Q: What does DD-r2SCAN give for a pair made of a F atom occupying a N lattice site and the H interstitial in wurtzite gallium mononitride (total magnetic moment 0 μB for q = +3 and 1 μB for q = +2) (remark: one charge is never the lowest (negative U); the pair isn't bound at some charges; one vibration describes it poorly; from an extrapolated curve; such barriers missed their lab check, and real ones can be far lower)?
A: The classical barrier for electron capture at charge state +3 (configuration-coordinate diagram) is 0.01 eV, the nonradiative electron capture barrier in the Marcus approximation, charge state +3 before capture is 0.02 eV and the Marcus barrier for hole capture in charge state +2 is 0.54 eV.

Task: estimate the r2SCAN result for a Ga atom (with a share of the trapped electrons; neighbours O at 1.85, 1.90 and 1.92 Å; nearest metal Zn at 2.57 Å; 1.43 Å from the defect) at an O vacancy (charge 0; the missing O was bonded to 1 Ga and 3 Zn; nearest metals Ga at 1.4 Å, Zn at 1.7 Å, Zn at 1.7 Å, Zn at 2.3 Å and Zn at 3.3 Å) in amorphous mixed oxide of indium, gallium and zinc in the atomic proportions 1:1:2 (remark: such values missed their lab check; a learned potential made the glass).
Answer: ⁷¹Ga C_Q -15.2 MHz and η (EFG) 0.52

Task: estimate the RPBE ΔSCF on r2SCAN+rVV10 geometries result for a Cl atom (in Cl3W; bonded to W) of reacted WCl6 (split into Cl3W (on Si and Ti) and 3 × Cl (on Ti)) on clean (001) face of TiSi2 in the C54 structure (at a coverage of 0.64/nm²) (remark: its lab check passed, but had no case like this; the thin slab distorts; the surface is metastable, as it has a lower form; other products may be lower; a charge-transfer final state, so the main line may lie higher).
Answer: Cl 2p3/2 core-level binding energy relative to E_F (calibrated against one experimental peak) 197.83 eV

Q: What does r2SCAN+rVV10 give for a 5-atom Au cluster on hydroxylated monoclinic HfO2(-111), with 2.3 terminal OH and 2.3 bridging OH per nm² (minimum-energy surface-parallel geometry)?
A: The shortest Au-Au bond length in the cluster is 2.57 angstrom, the shortest adsorbate–O(surface) distance is 2.23 angstrom, the net Bader charge of the cluster is -0.18 e, the m_s of the cluster (Hirshfeld, net) is 0.8 μ_B and the adhesion energy relative to the free cluster frozen in its supported geometry (positive = bound) is 3.85 eV.

Task: estimate the DD-PBE0 on HSE06 geometries result for a pair made of a Mg atom occupying an In lattice site and a N atom occupying an O lattice site in bixbyite diindium trioxide (charge +2, spin 1, on the In site with 6 O at a mean 2.19 Å, about C1 symmetry, nucleus: Mg with 5 O at 1.99 to 2.16 Å and 1 N at 2.33 Å, part of the defect, 2.33 Å from the atom with the most spin).
Answer: ²⁵Mg NQCC 18.4 MHz and local spin population from Voronoi analysis 0.008 electrons

Q: What does r2SCAN+rVV10 give for the band of the O-H stretch of weakly hydrogen-bonded OH bonded to Si (2 modes per cell) at the reacting site before the step O-HfCl3* + MeNH2 → O-HfCl2(NHMe)* + HCl (earlier: HfCl4 binds at O-H and loses Cl as HCl) on α-cristobalite SiO2(101) with 4.9 single silanols per nm² (1.6 nm² cell)?
A: The mean bond length ⟨r⟩ of the stretching bonds is 0.963 angstrom, the bond-parallel Cartesian force constant k_∥ between the two bonded atoms is 49.1 eV/Å² and the H···Cl/O hydrogen-bond distance is 2.54 angstrom.

Task: estimate the r2SCAN result for a Si vacancy near the interface of SiO2 on the polar faces of 4H-SiC (0.7 Å into the 4H-SiC from interface 1, the Si face, (0001), of 4H-SiC against SiO2) (remark: one site in one model; one charge is only metastable; the same calculation in HSE06 missed its lab check).
Answer: Fermi level above the 4H-SiC VBM at which charge states -3 and -4 have equal formation energy 3.05 eV

Q: What does transition-state theory on r2SCAN+rVV10 give for the etch step (*Ge)SiH(OH)2 → *GeH + Si(OH)2(g) (Si(OH)2 leaving) on H/Ge(111) at a coverage of one H on every top-layer Ge atom (in-plane cell area of 1.25 nm²) (remark: this method missed its lab check on barriers; the group first parts from its back bond)?
A: The log (base 10) of the elementary rate constant for barrier crossing, in 1/s, at a temperature of 25 °C is -23.7, the log (base 10) of the elementary rate constant for barrier crossing, in 1/s, at a temperature of 250 °C is -7.9 and the log (base 10) of the elementary rate constant for barrier crossing, in 1/s, at a temperature of 600 °C is 0.5.

Q: What does HSE06 give for a pair made of an As vacancy defect and the H interstitial in cubic gallium monoarsenide (net magnetization 0 μB (q = +2), 1 μB (q = +1), metastable geometry for q = +1) (remark: one charge is never the lowest (negative U); one vibration describes it poorly; such values missed their lab check)?
A: The Huang–Rhys factor on the q = +2 potential energy surface, starting from the q = +1 structure is 44, the ħω_eff, charge state q = +2, along the +2/+1 configuration coordinate is 12 meV, the Huang–Rhys factor on the q = +1 potential energy surface, starting from the q = +2 structure is 32, the ħω_eff, charge state q = +1, along the +2/+1 configuration coordinate is 13 meV, the emission FWHM at 0 K for electron capture in charge state +2 is 0.09 eV and the emission bandwidth at 0 K for hole capture by a center of charge +1 is 0.18 eV.

Task: estimate the LAK on r2SCAN geometries result for AlSb (F-43m) with C on 3.12% of the Sb sites (5.4×10²⁰ cm⁻³) (periodic array of neutral dopants, at the undoped r2SCAN+rVV10 lattice, no spin-orbit coupling) (remark: not checked against measurements).
Answer: Ω_cell × rms hole–dopant matrix element M_kk′ for k and k′ 0.51 Å⁻¹ apart at 0.21 eV from the band edge 110 eV Å³

Q: What does r2SCAN with a full core hole give for an O atom (neighbours Ga at 1.85 Å (which has 4 O), Ga at 2.00 Å (5 O), In at 2.10 Å (6 O)) in amorphous mixed oxide of indium, gallium and zinc in the atomic proportions 2:3:1 (pristine structure from quench run 8, 1 eV line broadening, absolute energy scale set by the measured peak of ZnO) (remark: not checked against measurements; a learned potential made the glass)?
A: The O K-edge XAS peak cross-section (1st of 2 peaks) is 1.13 Mb and the cross section at the 2nd of 2 maxima in the O K-edge NEXAFS is 0.64 Mb.

Q: What does LAK on r2SCAN geometries give for an O atom (bonded to 4 Zn; 3.06 Å from the defect) at an O vacancy (charge +2; the missing O was bonded to 4 Zn; nearest metals Zn at 2.0 Å, Zn at 2.1 Å, Zn at 2.3 Å, Zn at 2.5 Å and Zn at 3.3 Å) in amorphous In-Zn oxide (In:Zn = 1:5) (remark: such values missed their lab check; a learned potential made the glass; includes a lasting rearrangement of the glass)?
A: The ¹⁷O NMR quadrupolar coupling parameter C_Q is 1.70 MHz.